{"formula": "Mo₄Nb₃W₂", "sg": "P3̄m1", "xc": "DFT (r2SCAN)", "bulk modulus K [GPa]": 251}
{"formula": "CsF₂PuSe", "sg": "Cmcm", "xc": "r2SCAN+rVV10", "magnetic moment [μ_B/atom]": 1.00}
{"formula": "Ba₄LiMo₂N₇", "sg": "P2/c", "xc": "DFT (r2SCAN)", "formation energy [eV atom⁻¹]": -1.04}
{"formula": "BaGeS₃", "sg": "C2/m", "xc": "r2SCAN+rVV10", "me* [m_0]": 1.10}
{"formula": "Mg₁₄MnO₁₆Ti", "sg": "Pmmm", "xc": "r2SCAN+U", "shortest Mg–O bond length [angstrom]": 2.03, "shortest Ti–O bond length [angstrom]": 2.11, "shortest Mn–O bond length [angstrom]": 2.12}
{"formula": "C5H3CuIN3S", "sg": "P21/c", "xc": "r2SCAN+rVV10", "second-order elastic constant C46 [GPa]": -5.2}
{"formula": "Hf₂NTi", "sg": "Immm", "xc": "DFT (r2SCAN)", "shortest Ti–N bond length [angstrom]": 2.04, "shortest Hf–N bond length [angstrom]": 2.23}
{"formula": "La8Co3Ir2", "sg": "C2/m", "xc": "DFT (r2SCAN)", "Ir 5d electron count per atom (filled states)": 8.0, "band center ε_5d − EF of occupied Ir states [eV]": -2.80}